Computed values

r2SCAN meta-GGA gives a neutral In vacancy (site 3 of 4) in In4Al2P5Sb (P1) (48-atom cell) an average outward movement of the atoms coordinating the defect site of -0.199 angstrom and a maximum change in position of a host atom of 0.327 angstrom. GGA-PBEsol gives a neutral Pd vacancy (next to 5 Ge, 3 Ni, 4 Pd and 1 V) in VPd4Ni3Ge4 (Amm2) (36-atom cell) an average outward movement of the atoms coordinating the defect site of -0.030 angstrom and a maximum change in position of a host atom of 0.233 angstrom. r2SCAN meta-GGA gives neutral V_Hg (site 1 of 2) in Zn₃Hg₂CdS₆ (P3m1) (48 atoms per supercell) an average outward movement of the atoms coordinating the defect site of -0.222 angstrom and a maximum change in position of a host atom of 0.246 angstrom. r2SCAN meta-GGA gives a neutral Ni-on-Zn antisite in MgNi4Zn (F-43m) (24-atom cell) an average outward movement of the atoms coordinating the defect site of -0.014 angstrom and a maximum change in position of a host atom of 0.056 angstrom. r2SCAN meta-GGA predicts that neutral V_S (site 2 of 2) in ScCsS₂ (R3m) (28 atoms per supercell) has an average outward movement of the atoms coordinating the defect site of 0.197 angstrom and a maximum change in position of a host atom of 0.198 angstrom. r2SCAN meta-GGA gives neutral Mg_Sn (site 1 of 2) in Sn₂Pb₃MgSe₆ (P3m1) (36 atoms per supercell) an average outward movement of the atoms coordinating the defect site of -0.177 angstrom and a maximum change in position of a host atom of 0.195 angstrom. r2SCAN meta-GGA predicts that neutral V_Ge in Mg₄BaGe₂Si (P4/mmm) (32 atoms per supercell) has an average outward movement of the atoms coordinating the defect site of 0.003 angstrom and a maximum change in position of a host atom of 0.075 angstrom. r2SCAN meta-GGA gives neutral V_Se (site 3 of 4) in Ba₂SiSe₅ (Cm) (32 atoms per supercell) an average outward movement of the atoms coordinating the defect site of -0.670 angstrom and a maximum change in position of a host atom of 0.693 angstrom.